When the initial uptake of tetraisopropoxohafnium after the inhibitor bis(dimethylamino)dimethylsilane (100 Pa; a layer with a one-molecule gap in each cell wherever it stays) on bare Cu(111) surface relative to amorphous SiO<sub>2</sub> with 4.1 OH nm⁻² (at 10 Pa precursor) is calculated with transition-state theory on optB88-vdW//r2SCAN+rVV10 (no better than guessing on published processes) (remark: r2SCAN+rVV10 missed its lab check on sticking probabilities; first steps on ideal surfaces, not a film's selectivity; one patch of a glass that a learned potential made; the slab has a lower form; this approach missed its lab check on selectivity; uptake on Cu(111) may be too high; uptake on SiO2 may be too high), the log10 of the uptake rate on Cu(111) over that on SiO2 (150 °C) is 0.0.